DFT results

Within MACE-MPA-0 (machine-learned potential), a neutral Sn vacancy (site 1 of 3) in Au5CuSn6 (P-3m1) (36-atom cell, from the pure elements) is found to have a defect formation enthalpy ΔH_f of 1.05 eV. Within LDA, Nb3S4 (P63/m, no. 176) (remark: doubtful) is found to have a density of states within about 0.4 eV of the Fermi energy of 0.393 states/eV per atom. Within GGA-PBE, ZrTiSe3S (Amm2, no. 38) (remark: doubtful: it includes the strain energy of another functional's geometry) is found to have an enthalpy of mixing ΔH_mix from the Cmmm end members ZrTiS4 and ZrTiSe4 of 3.273 meV per atom. A Pb atom occupying an In lattice site (Pb_In) (next to 4 As and 2 P) in In3P2As (I4/mmm, no. 139) (6.67% Pb) was studied in GGA-PBEsol, where its density of states within about 0.4 eV of the Fermi energy equals 0.476 states/eV per atom. Within r²SCAN, W4TeS3Se4 (Pm, no. 6) is found to have a harmonic mean of the directional hole effective masses of 0.879 m0. A neutral Si vacancy defect (Vac_Si) in FeSi-type RuSi (32-atom cell) was studied in LDA, where its calculated energy gap between occupied and unoccupied states equals 0.000 eV. Within PBE+D3(BJ), HfSnS2Se2 (Pm, no. 6) is found to have a bulk elastic modulus of 33 GPa. The (010) surface of GeSiO4 (Pc) (21.2 Å film) was studied in GGA-PBEsol, where its average nearest-neighbor distance equals 1.653 angstrom, its height difference between the highest and lowest nuclei in the film equals 20.55 angstrom and its smallest interatomic separation equals 1.619 angstrom. Within GGA-PBE, the (11-20) surface plane of YAuGe (P63mc, no. 186) (6.7 Å film) is found to have a surface energy σ of 1.23 J/m². Within PW91, TiSi (Cmmm, no. 65) is found to have a density of states within about 0.2 eV of the Fermi energy of 0.569 states/eV per atom and a mean Fermi velocity ⟨v_F⟩ of 4.669 10⁵ m/s. Within LDA+SOC, NbVW2S7Se (Pm, no. 6) (remark: doubtful) is found to have a density of states within about 0.4 eV of the Fermi energy of 0.459 states/eV per atom. Within GGA-PBEsol, LuOs2Si2 (I4/mmm) is found to have a density of states within about 0.2 eV of the Fermi energy of 0.579 states/eV per atom. FeCu3 (P4/mmm, no. 123) was studied in GGA-PBE, where its minimum optical phonon frequency ω_min at the Γ point (imaginary modes negative) equals 124.3 cm-1. Neutral antisite As on the Sb sublattice (As_Sb) in In2GaAs2Sb (P3m1, no. 156) (24-atom cell) was studied in LAK, where its density of states within about 0.4 eV of the Fermi energy equals 0.033 states/eV per atom. A neutral La vacancy in LaTaO4 (C2/c) (24-atom cell) was studied in GGA-PBEsol, where its total spin magnetic moment of the cell equals 3 Bohr magnetons and its highest spin moment of any atom equals 0.510 Bohr magnetons. A 2D sheet of alpha-Sb2Te3 (2 layers) was studied in r²SCAN+D4, where its calculated bandgap energy equals 0.65 eV. When bulk Sb2Te3 (R-3m) is measured, the band gap is 0.3 eV (300 K).